r2SCAN+rVV10 gives B_1 on Re(0001) a shortest distance to an Re atom at the transition state of the lowest-barrier hop of 2.00 angstrom, a Δz from the clean surface's topmost atom, at the saddle point of the hop with the lowest activation energy of 1.33 angstrom, a net Bader charge at the saddle point of the lowest-energy hopping path of -0.28 e and an absolute Hirshfeld spin moment of the adatom at the saddle point of the easiest hop of 0.00 Bohr magnetons.